Simulation summary

transition-state theory on HSE06-D3(BJ)//r2SCAN+rVV10 gives the reaction SiHCl3(g) → SiHCl2* + Cl* (dissociative adsorption) at the two atoms of one dimer (bare Si and bare Si) on H-precovered Si(001)-(2×1), reaction site excepted, with one P atom as the nearest non-bonded top-layer neighbour of like type (no P–H bond, A = 2.36 nm²) (remark: r2SCAN+rVV10 missed its lab check on barriers) a log10 of the rate constant of crossing the barrier in s⁻¹ (from the adsorbed state, 800 °C) of 11.2 and a log10 of the rate constant of crossing the barrier in s⁻¹ (from the adsorbed state, 1000 °C) of 11.3.
r2SCAN+rVV10 predicts that isolated Ti atom on a suspended pristine 1H-WS2 monolayer (adsorption configuration, supercell of 81 atoms excluding the adatom) has a highest filled level relative to the vacuum (on the atom's side) of -3.85 eV and a lowest empty level relative to the vacuum (on the atom's side) of -3.51 eV.
PBE0-D3(BJ)//ωB97X-D3(BJ) predicts that the gas-phase reaction Mo(MeCp)(CO)(NO) + Si(OH)(NH2)3 → MoH(OSi(NH2)3)(MeCp)(CO)(NO) (second reactant: a molecular model of a silanol on nitride; surface modeled: silicon nitride) (remark: not checked against measurements) has an activation enthalpy at 298 K (from separated reactants, singlet path) of -30.5 kJ/mol.
transition-state theory on r2SCAN+rVV10 gives the reaction O-H* + Ru(EtCp)(dmpd) → O-Ru(dmpd)* + EtCpH (Ru(EtCp)(dmpd) = (2,4-dimethylpentadienyl)(ethylcyclopentadienyl)ruthenium) on a-SiO2 with a surface OH coverage of 4.1 per nm² (1.45 nm² supercell, gas pressure 10 Pa) (remark: this method missed its lab check on sticking probabilities; an approximate top, which may be no true saddle; one patch of a glass that a learned potential made; the saddle may be that of another motion; the slab has a lower form; with estimated vibrations) a log10 of the prefactor of the reaction from the adsorbed state in s⁻¹ (250 °C) of 12.7 and a log10 of the rate constant of the reaction from the adsorbed state in s⁻¹ (250 °C) of -0.7.
RPBE//rev-vdW-DF2 gives N2H4* → NH2NH* + H* on Rh(111) precovered with 4.0 Cl/nm² (A = 1.01 nm²) an activation barrier from the adsorbed reactant of 1.12 eV, a reverse activation barrier from the separately adsorbed products of 1.00 eV and an energy of the transition state less that on the clean surface, both relative to the gas of 0.25 eV.
LAK + Boltzmann transport gives SiO2-capped hcp Ru(11-20) with a thin, melt-quenched cap (surface cell of 80 Å², layer of 38 atoms/nm², ensemble average over 2 samples) (remark: the same calculation in r2SCAN missed its lab check; a learned potential made the layer) a diffuseness 1 - p of electron scattering (share of drift momentum lost, 0 if specular) of 0.826, an added resistivity times thickness per surface of a thick film (averaged over current directions) of 6.34 μΩ cm nm, an added resistivity times thickness per surface of a thick film (current along [0001]) of 3.40 μΩ cm nm and an added resistivity times thickness per surface of a thick film (current along [1-100]) of 9.28 μΩ cm nm.
r2SCAN+rVV10 gives Bi_3 cluster adsorbed on Ta(110) (most stable isomer lying flat on the surface) a shortest Bi-Bi distance within the cluster of 3.22 Å, a shortest distance to a surface Ta atom of 2.85 Å, a net Bader charge on the cluster of -1.16 e, a net Hirshfeld spin moment on the cluster of 0.0 μB and an adhesion energy against the free cluster frozen in this shape (positive if bound) of 10.04 eV.
rev-vdW-DF2//r2SCAN+rVV10 predicts that the etch step *NH2 + *NH → *N + NH3(g) (NH3 forming from NH2 and a neighbouring NH; once the site has reacted with 3 HCl) on bare AlN(10-10) (0.93 nm² cell) (remark: not checked against measurements; a better way to the gas may need less; the initial surface may have a lower form) has an overall barrier (largest rise from any state to a later one, desorption included) of 4.11 eV.
PBE0-D3(BJ)//ωB97X-D3(BJ) gives the gas-phase dissociation MoMeF4 → MoF4 + CH3 (remark: not checked against measurements) a bond dissociation energy at 0 K of 1.82 eV.
r2SCAN+rVV10//rev-vdW-DF2 predicts that the CH3C(O)CCCH2* → CH3CCCCH2* + O* step on ruthenium/silicon-terminated CsCl-type RuSi(110) (remark: not checked against measurements) has a reaction energy (each species adsorbed separately) of 0.35 eV.
r2SCAN+rVV10 predicts that TiF4 adsorbate on a fluorinated m-HfO2(-111) slab, 18.3 F atoms/nm² (non-dissociative adsorption, θ = 0.76 nm⁻²) (remark: the surface is metastable, as it has a lower form; a bond of the surface opens) has a net Bader charge on the adsorbate of 0.02 e and a vacuum level shift on adsorption of 0.19 eV.
RPBE//r2SCAN+rVV10 predicts that the etch step (*N)2SiF2 + HF(g) + NH3(g) → (*N)SiF3 + *NH + NH3(g) (HF breaking the Si-N back bond, with NH3 as the proton's relay; once the site has reacted with 1 HF; the site also has a dative bond to *NH2) on β-Si3N4(0001) with 6.0 × 10¹⁴ OH/cm² and 6.0 × 10¹⁴ NH/cm² (in-plane cell area of 1.50 nm²) (remark: not checked against measurements; the surface is metastable, as it has a lower form) has a reaction energy (from the separated reactants to the separated products) of 0.11 eV and a reaction energy (from the separated reactants to the adsorbed products, before desorption) of -0.24 eV.
PBEsol ΔSCF on r2SCAN geometries gives a native C interstitial neighboring an interstitial N atom in 4H-carborundum (4H polytype, charge +1, on the Si site with 4 C at 1.89 to 1.90 Å and the C site with 4 Si at 1.88 to 1.90 Å, atom: Si with 1 N at 1.82 Å and 3 C at 1.85 to 1.87 Å, 1.8 Å from the defect) (remark: such values missed their lab check; the frozen core may make Si's shifts 10 to 20% too large) a core-level Si 2p binding-energy shift (relative to the same site in the perfect crystal) of 0.88 eV and a core-level Si 2p binding-energy shift (relative to the mean over Si's sites in the perfect crystal) of 0.86 eV.
DFT-r2SCAN gives an unsupported nanowire of diameter 1.07 nm with its axis along [0001], made of tantalum mononitride in P-6m2, no. 187 (24 atoms/cell, cell formula Ta12N12) (remark: magnetic here, unlike the bulk, perhaps spuriously; functionals differ widely on its moments) a density of states at the Fermi level of 0.279 states/(eV atom).
r2SCAN+rVV10 predicts that pseudomorphic Pb/TaC(100) with a clean substrate surface (3 ML film) has a work function of 3.94 eV, a shortest distance from the first layer to substrate Ta of 3.19 Å, a Bader charge per atom of the first layer of -0.01 e and a magnitude of the top layer's Hirshfeld spin moment per atom of 0.00 μB.
B2GP-PLYP-D3(BJ)//ωB97X-D3(BJ) gives the gas-phase dissociative electron attachment e⁻ + SnH2(vinyl) → SnH(vinyl) + H⁻ (remark: not checked against measurements) a thermochemical threshold energy at 0 K of 1.30 eV.
ωB97M-V//ωB97X-D3(BJ) predicts that the gas-phase dissociative ionization e⁻ + IrCp(py) → IrCp⁺ + pyridine + 2 e⁻ (py: pyridine) (remark: not checked against measurements) has a thermochemical threshold energy at 0 K of 9.92 eV.
HSE06 on r2SCAN geometries predicts that a Zn atom (bonded to 5 O; 3.62 Å from the defect) at interstitial H (charge -1; as H on metal; nearest metals In at 1.9 Å, In at 2.0 Å, Ga at 2.8 Å, Ga at 3.0 Å and In at 3.5 Å) in amorphous multicomponent oxide with In, Ga and Zn cations in a mole ratio of 3:2:1 (remark: such values missed their lab check; a learned potential made the glass; the structure isn't a minimum in HSE06; usually not the lowest form at this charge) has a quadrupole coupling C_Q of ⁶⁷Zn of 24.6 MHz.
RPBE//rev-vdW-DF2 predicts that CH3Cl* → CH3* + Cl* on the Si-terminated tetragonal MoSi2(112) surface (remark: not checked against measurements) has a reaction energy (each species adsorbed separately) of -2.37 eV.
rev-vdW-DF2//r2SCAN+rVV10 gives ClF3 on amorphous InGaZnO4 with 6.9 OH/nm² (non-dissociative adsorption, θ = 0.86 nm⁻²) (remark: not checked against measurements; one small patch, and a learned potential made the glass; the surface is metastable, as it has a lower form; at best metastable, as a reacted form is lower in r2SCAN+rVV10) an adsorption energy (negative if bound) of -1.15 eV.
ωB97M-V//ωB97X-D3(BJ) gives the gas-phase dissociative ionization e⁻ + SiHMe3 → SiHMe2 + CH3⁺ + 2 e⁻ (remark: not checked against measurements) a thermochemical threshold energy at 0 K of 13.69 eV.
transition-state theory on r2SCAN+rVV10 gives the reaction Zr(NMe2)4 → C8H23N4Zr* + H* (by C-H scission; Zr(NMe2)4 = tetrakis(dimethylamido)zirconium) on clean (111) facet of Cu (0.88 nm² supercell, gas pressure 10 Pa) (remark: this method missed its lab check on sticking probabilities; crowded by its periodic images; with estimated vibrations) a Arrhenius activation energy of the reaction from the adsorbed state (250 °C) of 0.72 eV, a log10 of the prefactor of the reaction from the adsorbed state in s⁻¹ (250 °C) of 14.3, a log10 of the rate constant of the reaction from the adsorbed state in s⁻¹ (250 °C) of 7.3, a log10 of the reverse rate constant in s⁻¹ (250 °C) of 11.4 and a log10 of the reaction probability per collision (250 °C) of 0.0.
rev-vdW-DF2 predicts that the reaction Ru(acac)(CO)2* → Ru(CO)2* + acac* on Ru(10-11) (acac: acetylacetonate) (remark: this method puts whole depositions too far uphill) has a reaction energy (each species adsorbed separately) of -0.56 eV.
transition-state theory on rev-vdW-DF2//r2SCAN+rVV10 (no better than guessing on published processes) predicts that the initial uptake of MoO2Br2 with no inhibitor on clean Mo(110) vs. amorphous TiO2 with 4.1 OH/nm² (gas-phase precursor at a pressure of 10 Pa) (remark: this method missed its lab check on sticking probabilities; first steps on ideal surfaces, not a film's selectivity; one patch of a glass that a learned potential made; this approach missed its lab check on selectivity; uptake on Mo(110) may be too high; uptake on TiO2 may be too high) has a log10 of the uptake rate on Mo(110) over that on TiO2 (250 °C) of 0.2, a log10 of the uptake rate on Mo(110) over that on TiO2 (400 °C) of 0.9 and a log10 of the uptake rate on Mo(110) over that on TiO2 (550 °C) of 1.6.